Calculated properties

Compound	Space group	Case	Theory	Remark	Result
Zn6SSe2Te3	Pm	neutral Zn vacancy (site 3 of 6), 24-atom cell	r²SCAN	doubtful: the moment doesn't fit the electron count, so bands are partly filled on this k-mesh	total spin moment m_s of the cell 1.037 μB; highest spin magnetic moment among all atomic sites 0.180 μB
NaCl-type MnN	-	niobium-for-manganese substitution (Nb_{Mn}), substituted fraction x = 1/16	HSE06	not the ground state	total spin moment m_s of the cell 57.09 μB; highest spin magnetic moment among all atomic sites 3.766 μB
CrGa₂AlO₆	R3, no. 146	neutral gallium-site vacancy (V_{Ga}) (site 2 of 2), 40-atom supercell	MS0	-	total spin moment m_s of the cell 9 μB; highest spin magnetic moment among all atomic sites 2.467 μB
BeZnSe₂	P4̄m2, no. 115	neutral zinc-site vacancy (V_{Zn}), 32-atom supercell	r2SCAN+D3(BJ)	doubtful: the moment doesn't fit the electron count, so bands are partly filled on this k-mesh	total spin moment m_s of the cell 1.556 μB; highest spin magnetic moment among all atomic sites 0.176 μB
K2H2MnOF5	P21/m	neutral F vacancy (next to 1 H and 1 Mn), 44-atom cell	PBEsol	not the ground state	total spin moment m_s of the cell 17 μB; highest spin magnetic moment among all atomic sites 3.808 μB
In₆GaP₄As₃	P1, no. 1	neutral indium-on-phosphorus antisite defect (In_{P}) (site 3 of 4), 28-atom supercell	PBEsol	doubtful	total spin moment m_s of the cell 0.151 μB; highest spin magnetic moment among all atomic sites 0.020 μB
triclinic CaGe₂O₅	-	iridium-for-germanium substitution (Ir_{Ge}) (site 3 of 3), substituted fraction x = 1/8	PBEsol	-	total spin moment m_s of the cell 1 μB; highest spin magnetic moment among all atomic sites 0.404 μB
ordered BaSe₀.₂₅Te₀.₇₅	Cmmm, no. 65	neutral barium-site vacancy (V_{Ba}) (next to 2 Se and 4 Te), 32-atom supercell	DD-r2SCANH	doubtful	total spin moment m_s of the cell 2 μB
Cs₄HBr₃	Cmmm, no. 65	neutral hydrogen interstitial (Hᵢ), 32-atom supercell	SOGGA	-	total spin moment m_s of the cell 0.999 μB; highest spin magnetic moment among all atomic sites 0.011 μB
ordered GaSe₀.₂₅S₀.₇₅	P6̄m2, no. 187	lead-for-gallium substitution (Pb_{Ga}) (site 4 of 4), substituted fraction x = 1/24	r2SCAN+rVV10	-	total spin moment m_s of the cell 1 μB; highest spin magnetic moment among all atomic sites 0.131 μB
tetragonal SrRuO₃	I4/mcm, no. 140	hafnium-for-ruthenium substitution (Hf_{Ru}), substituted fraction x = 1/8	HSEsol	-	total spin moment m_s of the cell 14 μB; highest spin magnetic moment among all atomic sites 1.380 μB
L12 Fe₃Pt	-	manganese-for-iron substitution (Mn_{Fe}), substituted fraction x = 1/24	r²SCAN	-	total spin moment m_s of the cell 75.67 μB